First-principles data

1. In3SbTe6 [P21/m]: r2SCAN + SOC valence-band spin-splitting energy 0.00 meV, coefficient α of the SOC-induced valence-band spin splitting 0.00 eV Å, conduction-band spin splitting Δc 0.00 meV, CB spin-splitting coefficient α 0.00 eV Å
2. TiC5H5Cl3 [P21/m]: r2SCAN + SOC valence-band spin-splitting energy 0.00 meV, coefficient α of the SOC-induced valence-band spin splitting 0.00 eV Å, conduction-band spin splitting Δc 0.00 meV, CB spin-splitting coefficient α 0.00 eV Å
3. LiRhO2 [#227]: r2SCAN + SOC valence-band spin-splitting energy 0.00 meV, coefficient α of the SOC-induced valence-band spin splitting 0.00 eV Å, conduction-band spin splitting Δc 0.00 meV, CB spin-splitting coefficient α 0.00 eV Å
4. Cs2P3Se6 [#14]: r2SCAN + SOC valence-band spin-splitting energy 0.00 meV, coefficient α of the SOC-induced valence-band spin splitting 0.00 eV Å, conduction-band spin splitting Δc 0.00 meV, CB spin-splitting coefficient α 0.00 eV Å
5. ThV2O6(SeO3) [#57]: r2SCAN + SOC valence-band spin-splitting energy 0.00 meV, coefficient α of the SOC-induced valence-band spin splitting 0.00 eV Å, conduction-band spin splitting Δc 0.00 meV, CB spin-splitting coefficient α 0.00 eV Å
6. RbLiScBr5 [#15]: r2SCAN + SOC valence-band spin-splitting energy 0.00 meV, coefficient α of the SOC-induced valence-band spin splitting 0.00 eV Å, conduction-band spin splitting Δc 0.00 meV, CB spin-splitting coefficient α 0.00 eV Å
7. C8H5BrN2S [#2]: r2SCAN + SOC valence-band spin-splitting energy 0.00 meV, coefficient α of the SOC-induced valence-band spin splitting 0.00 eV Å, conduction-band spin splitting Δc 0.00 meV, CB spin-splitting coefficient α 0.00 eV Å
8. C2H8ClN5O [#2]: r2SCAN + SOC valence-band spin-splitting energy 0.00 meV, coefficient α of the SOC-induced valence-band spin splitting 0.00 eV Å, conduction-band spin splitting Δc 0.00 meV, CB spin-splitting coefficient α 0.00 eV Å
9. BaSrBiNbO6 [P222]: r2SCAN + SOC valence-band spin-splitting energy 0.00 meV, coefficient α of the SOC-induced valence-band spin splitting 0.12 eV Å, conduction-band spin splitting Δc 65 meV, CB spin-splitting coefficient α 0.61 eV Å
10. Cs2PaOCl5 [#107]: r2SCAN + SOC valence-band spin-splitting energy 75 meV, conduction-band spin splitting Δc 9 meV
11. KY(SeO3)2 [#62]: r2SCAN + SOC valence-band spin-splitting energy 0.00 meV, coefficient α of the SOC-induced valence-band spin splitting 0.00 eV Å, conduction-band spin splitting Δc 0.00 meV, CB spin-splitting coefficient α 0.00 eV Å
12. Rb2Mg3GeAs4 [#21]: r2SCAN + SOC valence-band spin-splitting energy 35 meV, conduction-band spin splitting Δc 2 meV
13. RbSrBiCl6 [#163]: r2SCAN + SOC valence-band spin-splitting energy 0.00 meV, coefficient α of the SOC-induced valence-band spin splitting 0.00 eV Å, conduction-band spin splitting Δc 0.00 meV, CB spin-splitting coefficient α 0.00 eV Å
14. LaCu2InO4 [P-3m1]: r2SCAN + SOC valence-band spin-splitting energy 0.00 meV, coefficient α of the SOC-induced valence-band spin splitting 0.00 eV Å, conduction-band spin splitting Δc 0.00 meV, CB spin-splitting coefficient α 0.00 eV Å
15. C15H13N3OS2 [#2]: r2SCAN + SOC valence-band spin-splitting energy 0.00 meV, coefficient α of the SOC-induced valence-band spin splitting 0.00 eV Å, conduction-band spin splitting Δc 0.00 meV, CB spin-splitting coefficient α 0.00 eV Å
16. C8H12O4 [#2]: r2SCAN + SOC valence-band spin-splitting energy 0.00 meV, coefficient α of the SOC-induced valence-band spin splitting 0.00 eV Å, conduction-band spin splitting Δc 0.00 meV, CB spin-splitting coefficient α 0.00 eV Å
17. HfNF [R-3m]: r2SCAN + SOC valence-band spin-splitting energy 0.00 meV, coefficient α of the SOC-induced valence-band spin splitting 0.00 eV Å, conduction-band spin splitting Δc 0.00 meV, CB spin-splitting coefficient α 0.00 eV Å
18. phenakite-type LiGaSiO4: r2SCAN + SOC valence-band spin-splitting energy 1 meV, conduction-band spin splitting Δc 0.00 meV
19. Ba6PtO5 [#12]: r2SCAN + SOC valence-band spin-splitting energy 0.00 meV, coefficient α of the SOC-induced valence-band spin splitting 0.00 eV Å, conduction-band spin splitting Δc 0.00 meV, CB spin-splitting coefficient α 0.00 eV Å
20. K2NaInBr6 [#14]: r2SCAN + SOC valence-band spin-splitting energy 0.00 meV, coefficient α of the SOC-induced valence-band spin splitting 0.00 eV Å, conduction-band spin splitting Δc 0.00 meV, CB spin-splitting coefficient α 0.00 eV Å
21. C7H5N3O6 [#2]: r2SCAN + SOC valence-band spin-splitting energy 0.00 meV, coefficient α of the SOC-induced valence-band spin splitting 0.00 eV Å, conduction-band spin splitting Δc 0.00 meV, CB spin-splitting coefficient α 0.00 eV Å
22. CaHPO4·2H2O [Cc]: r2SCAN + SOC valence-band spin-splitting energy 2 meV, conduction-band spin splitting Δc 0.00 meV
23. LiTaIrAl [#216]: r2SCAN + SOC valence-band spin-splitting energy 220 meV, conduction-band spin splitting Δc 0.00 meV, CB spin-splitting coefficient α 0.19 eV Å
24. Rb2P3 [#70]: r2SCAN + SOC valence-band spin-splitting energy 0.00 meV, coefficient α of the SOC-induced valence-band spin splitting 0.00 eV Å, conduction-band spin splitting Δc 0.00 meV, CB spin-splitting coefficient α 0.00 eV Å